Crystal  Space group  Case  Method  Remark  Result
zincblende indium(III) arsenide  -  -1% biaxial strain parallel to (001)  PBE+D3(BJ)  -  E(ε) − E(0) 1.212 meV/atom; half-trace of the in-plane stress tensor (compression negative) -0.705 GPa
Cu2GaAlO4  No. 10  pressure: 10 GPa  DFT (PBE)  doubtful  reciprocal of the direction-averaged inverse hole effective mass 1.019 m_e
SnSiC2  No. 156  with the lattice vectors of PbSiC2  DFT (PBEsol)  without LO-TO splitting  highest Γ-point phonon frequency 765 cm-1
BeHg3Zn2Se6  No. 8  with the lattice vectors of BeHg3Zn2S6  DFT (PBEsol)  doubtful: a control may not isolate what it is meant to, or may not be quite as described  computed minimum vertical band gap 0.334 eV
Ca4Cr6ReO16  No. 5  -  PBE+U  -  computed band gap on the k-point mesh, which may exceed the true gap (0 if below 0.1 eV) 1.14 eV
Zn5S4Se  No. 160  uniaxial ε_[11-20] = -2.25%, ε_⊥ = 0  DFT (PBE)  -  electron band mass 0.16 m_e
MnFe2Pt4Ni5  No. 25  -  PET-OMat-S (machine-learned potential)  -  K_0 177 GPa
ZrCo6Ge3Si3  No. 187  uniaxially strained by +1.6% along [1-100]  WC  -  mean density of states in a window of roughly ±0.4 eV centred on E_F 0.686 states/eV per atom